DFT results

Task: estimate the RPA@r²SCAN result for AuCoS2 (space group R-3m).
Answer: E_form -0.4 eV per atom

Task: estimate the LDA result for Tl2O2ClI (space group Pmm2) (+2.4% biaxial strain in the (001) plane).
Answer: near-Fermi-level density of states (DOS, window half-width ≈ 0.2 eV) 0.158 states/eV per atom

Task: estimate the PET-MAD-S 1.6 (machine-learned potential) result for CuHg2AlTe4 (space group I-4).
Answer: lowest zone-center optical phonon frequency (negative if imaginary) 33.06 cm-1, isotropic average of the lattice thermal conductivity tensor at 300 K 1.489 W/mK, 300 K lattice thermal conductivity (LTC) transverse to the c axis 1.472 W/mK, lattice thermal conductivity κL along c at 300 K 1.522 W/mK and average lattice thermal conductivity of the isotopically pure crystal at 300 K 1.494 W/mK

Q: What does RPA@r²SCAN give for PtRuNi2Si2 (space group P4mm)?
A: The E_form is -0.5 eV per atom.

Task: estimate the HSE06 result for NiAg (space group R-3m) (remark: doubtful).
Answer: magnetization M 0.4 μ_B/atom

Task: estimate the r2SCAN result for AgHg2InSe4 (space group I-42m).
Answer: E_form -0.4 eV per atom

Q: What does GFN1-xTB (tight binding) give for Nb7Au (space group P4/mmm)?
A: The average volume per atom is 18 Å3/atom.

Task: estimate the r2SCAN result for Cd2PbO4 (space group C2/m) (remark: doubtful).
Answer: mean electronic dielectric constant ε∞ 6.465 and direction-averaged n(0) 2.543

Task: estimate the CHGNet 0.3.0 (machine-learned potential) result for FeTiF6 (space group P-1) (remark: not the ground state).
Answer: average volume per atom 15 Å3/atom

Task: estimate the HSE06 result for Ti6In2N (space group Fm-3m).
Answer: near-Fermi-level density of states (DOS, window half-width ≈ 0.2 eV) 1.018 states/eV per atom

Q: What does PBEsol give for GaAlN2 (space group R3m) ((0001) biaxial strain, ε = -1%)?
A: The calculated band gap is 2.7 eV.

Q: What does r2SCAN give for MgMoN2 (space group P6_3/mmc) (under uniaxial strain of +2% in the [0001] direction, other dimensions fixed)?
A: The E(ε) − E(0) is 6.486 meV per atom and the stress along the uniaxial loading direction (positive for tension) is 10.60 GPa.

Task: estimate the PBEsol result for CdAs2 (space group I4122) (at 1.5 GPa).
Answer: isotropic shear modulus μ (Hill approximation) 20.19 GPa, modulus of elasticity (Hill average) 53.71 GPa, elastic modulus C11 56.76 GPa, elastic modulus C12 46.81 GPa and elastic modulus C13 45.23 GPa

Q: What does r2SCAN give for HfTiMoCu (space group P4mm)?
A: The average volume per atom is 16 Å3/atom.

Q: What does PBEsol give for HfTiAg (space group P4/nmm)?
A: The near-Fermi-level density of states (DOS, window half-width ≈ 0.2 eV) is 0.690 states/eV per atom, the isotropic shear modulus μ (Hill approximation) is 53.86 GPa, the modulus of elasticity (Hill average) is 141.4 GPa, the elastic modulus C11 is 162.9 GPa, the elastic modulus C12 is 113.3 GPa and the elastic modulus C13 is 92.69 GPa.

Q: What does r2SCAN give for YAu5 (space group P4/mmm)?
A: The ab-plane electron-phonon resistivity at 300 K is 14.92 μΩ·cm, the phonon-limited resistivity along the c axis at 300 K is 16.44 μΩ·cm, the electron-phonon coupling parameter is 0.469 and the mean free path of electrons at 300 K is 10.39 nm.